## VRuB₃ (space group Cmcm)
r2SCAN results
mean atomic volume: 8.6 Å^3/atom